Computed values

When monoclinic BaCuN (space group C2/c, No. 15) is calculated with DFT (r2SCAN), the real part of the dielectric function at 633 nm is 8.0 and the imaginary part of the dielectric function at 633 nm is 6.8.

We ran DFT (r2SCAN) on hexagonal Ba₃AcIr₂O₉ (space group P6₃/mmc, No. 194) and found that its Ir 5d orbital occupancy per atom is 6.5, its mean energy of the filled iridium 5d states measured from the Fermi level is -4.18 eV, its O 2p orbital occupancy per atom is 4.9 and its mean energy of the filled oxygen 2p states measured from the Fermi level is -3.42 eV.

When hexagonal LaTa₆Sn₆ (space group P6/mmm, No. 191) is calculated with DFT (r2SCAN), the volume per atom is 21.5 A^3/atom.

When monoclinic Mg₅Ag₂ (space group C2/c, No. 15) is calculated with DFT (r2SCAN), the worst-axis ρ0λ is 15.3 ×10⁻¹⁶ Ω m².